CH2OH on CO/Ru(0001) at a precoverage of 5.9 CO/nm², 1.02 nm² cell by rev-vdW-DF2 -> net Bader charge of the adsorbate -0.15 e, work function shift upon adsorption -0.27 eV, highest harmonic vibrational frequency of the adsorbate 3390 1/cm
O interstitial defect near the Al2O3–Al0.25Ga0.75N(0001) interface, 5.4 Å into the Al0.25Ga0.75N from interface 2, the N face, (000-1), of Al0.25Ga0.75N against Al2O3, bonded to 2 Al + 2 Ga at charge +2, bonded to 2 Al + 1 N at charge 0 by HSE06 hybrid DFT (remark: one site in one model; a metastable level; includes a wider rearrangement of the stack; the defect moves or rebonds away from this site; this method missed its lab check; includes rebonding) -> defect level above the Al0.25Ga0.75N VBM for a change of charge from +2 to +1 with atoms frozen in the initial-state geometry 2.52 eV, E(q = +1, geometry of q = +2) − E(q = +1, relaxed geometry) 1.04 eV, defect level above the Al0.25Ga0.75N VBM for a change of charge from +1 to +2 with atoms frozen in the initial-state geometry -0.01 eV, E(q = +2, geometry of q = +1) − E(q = +2, relaxed geometry) 1.49 eV, mass-weighted atomic displacement on charge capture or emission, ΔQ (+2/+1) 3.4 amu^½ Å
supported Al_3 cluster on bare TiC(100), lowest form found, unreacted with the surface by r2SCAN+rVV10 (remark: this method missed its lab check) -> average adatom–adatom binding energy per atom of the cluster, isolated-adatom reference (positive = attractive) 0.49 eV, energy to remove one atom from the cluster as an isolated adatom 0.98 eV, E_f/atom, referenced to the bulk metal 0.37 eV, E_bind per atom, free-atom reference (positive = stable) 3.37 eV
substitutional fluorine impurity (F_O) in an amorphous oxide of In and Ga in the atomic ratio 1:5, at an O site originally bonded to Ga at 1.89 Å, Ga at 1.93 Å, Ga at 2.06 Å, Ga at 2.28 Å by HISS (remark: a learned potential made the glass; not checked against measurements; one site in one model; includes a lasting rearrangement of the glass) -> Fermi level, counted upwards from the conduction band minimum, at which the ion takes two electrons and parts into a neutral O vacancy and a distant ion (charge +1) 0.47 eV
w-GaN:In with In at 8.33% of cation sites, (0001) film at -2% biaxial strain, one quasi-random Ga44In4N48 cell, uniform polarization reversal through the layered hexagonal structure by r2SCAN+rVV10 -> average anion displacement relative to the cations 1.355 angstrom, mean effective charge of an anion over its switching displacement -2.91 e
the transition state of the gas-phase protolysis Mo((CH3)3CN)2Cl2 + N2H4 → Mo((CH3)3CN)2(NH2NH)Cl + HCl, singlet path, step 1 of 2 by ωB97X-D3(BJ) -> separation of the hydrogen and chlorine atoms between which the reaction forms a bond 1.91 angstrom, Mayer bond index of the H-Cl bond that the reaction creates 0.30
splitting of SiClN(CH3)2* into N(CH3)2* and SiCl* on the Mo5Si3(110) surface with silicon as the outermost layer by harmonic transition-state theory on r2SCAN+rVV10//rev-vdW-DF2 (remark: the same calculation in rev-vdW-DF2 missed its lab check on barriers) -> base-10 logarithm of the forward reaction rate constant in s⁻¹ at 200 °C 1.1, base-10 logarithm of the forward reaction rate constant in s⁻¹ at 300 °C 3.0, base-10 logarithm of the forward reaction rate constant in s⁻¹ at 400 °C 4.3, 300 °C reverse rate constant per site at unit coverages, log10(k/s⁻¹) 0.8
Ge–O bond rupture upon OH⁻ attack on the Ge-silicate model compound GeF3-OSi(OH)3 in aqueous media, 3 further explicit waters, etchant at 1 mol/L, associative path by r2SCAN-D4/SMD//B3LYP-D4 (remark: this method missed its lab check) -> Gibbs energy change ΔG for forming the prereaction complex from the separated reactants at 25 °C -34.3 kJ/mol, Gibbs energy change from the separated reactants to the first intermediate (adduct) at 25 °C -75.4 kJ/mol, Gibbs energy ΔG of the 2nd intermediate (addition complex) relative to the infinitely separated reactants at 25 °C -140.1 kJ/mol, ΔG(TS3, Ge–O formation) vs. separated reactants at 25 °C -118.8 kJ/mol, G(INT3, adduct) − G(separated reactants) at 25 °C -134.1 kJ/mol, Gibbs free energy of the fourth intermediate (adduct) relative to the separated reactants at 25 °C -109.4 kJ/mol